Computed values

r2SCAN meta-GGA predicts that Y5BiP4 (R-3m) has an average volume of yttrium atoms by Bader partitioning of 15.5 Å3, an average volume of bismuth atoms by Bader partitioning of 40.8 Å3 and an average volume of phosphorus atoms by Bader partitioning of 31.4 Å3.
r2SCAN meta-GGA predicts that Ca2ScSbO6 (P21/m) has an electron mass 14° off the [10−1] direction of 0.49 m₀, an electron mass 16° off the [101] direction of 0.59 m₀ and an electron effective mass along [010] of 0.64 m₀.
r²SCAN shifted to the HSE06 gap gives PdP2O6 (Pmna) a lowest photon energy with direct absorption coefficient α_dir ≥ 1 μm⁻¹ of 4.21 eV, a theoretical onset–gap separation (E_onset − E_gap) of 0.24 eV, a lowest photon energy with direct absorption coefficient α_dir ≥ 10 μm⁻¹ of 6.02 eV, an optical absorption coefficient for vertical transitions at a wavelength of 589 nm of 0.00 per μm and a η_max of an ideal 0.5 μm thick solar cell (direct transitions only) of 0.0 %.
r2SCAN meta-GGA gives ErCr6Ge6 (Amm2) a volume per atom of 15.6 Å³/atom.